Calculated properties

* PdSbO4 [I4_1md, no. 109]: r2SCAN formation energy -1.05 eV/atom
* WFeNaO5 [P2_12_12_1, no. 19]: r2SCAN+rVV10 formation energy -2.06 eV/atom
* IrNpSi [Pnma, no. 62]: PBE formation energy -0.61 eV/atom
* Li2(N3)Br [P-4m2]: PBE formation energy -0.57 eV/atom
* LiAgS [Cmme]: r2SCAN formation energy -0.81 eV/atom
* NiBaF5 [Immm, no. 71]: r2SCAN+U formation energy -2.93 eV/atom
* CuMnBaP2 [Cmme, no. 67]: r2SCAN formation energy -0.84 eV/atom
* ScFeBr [P4/nmm, no. 129]: r2SCAN+rVV10 formation energy -0.71 eV/atom
* ZrSm3Sb5 [P6_3/mcm, no. 193]: r2SCAN formation energy -1.09 eV/atom
* MgCaPH [P4/nmm, no. 129]: PBE formation energy -0.77 eV/atom
* Ti3NiN4 [Pm-3m, no. 221]: r2SCAN formation energy -1.47 eV/atom
* Mo2O5 (molybdenum(V) oxide) [Cmmm, no. 65]: r2SCAN+U formation energy -1.90 eV/atom
* NbFeBr6 [C2/m, no. 12]: r2SCAN+U formation energy -0.94 eV/atom
* Cs8Te3 [Pmmm, no. 47]: r2SCAN formation energy -0.98 eV/atom
* Fe6TiSi3 [R3m, no. 160]: r2SCAN formation energy -0.32 eV/atom
* NiFeO2(OH)2 [P1]: r2SCAN+rVV10 formation energy -1.24 eV/atom
* AgTlO2 [R-3m, no. 166]: r2SCAN+rVV10 formation energy -0.58 eV/atom
* α-cesium monoantimonide: r2SCAN formation energy -0.62 eV/atom
* CsMn2Au4Zn2 [C2/m]: r2SCAN formation energy -0.26 eV/atom
* AlCaBO4 [I-4, no. 82]: PBE formation energy -2.85 eV/atom
* OsTiP [P-62m, no. 189]: r2SCAN formation energy -0.91 eV/atom
* Al2Si2O5(OH)4·H2O [P1, no. 1]: r2SCAN+rVV10 formation energy -2.24 eV/atom
* half-Heusler titanium nickel tin: r2SCAN formation energy -0.58 eV/atom
* VZr4Si3 [I4/mcm, no. 140]: PBE formation energy -0.78 eV/atom